Calculated properties

BaMg2Pb2 (P4/nmm)
functional: r2SCAN + spin-orbit coupling
remark: The undoped crystal's own electrons and holes change the coefficient by 10 μV/K or more up to 10²¹ per cm³ at 300 K, up to 10²¹ at 600 K and up to 10²¹ at 900 K, and the second set's often at heavier doping and lower temperature too. Those values, of which some even have their sign reversed, hang on the overlap, and on giving electrons and holes the same relaxation time. r2SCAN can close a real gap. HSE06 gives these bands no gap
undoped Seebeck coefficient (a, 300 K): -19 μV/K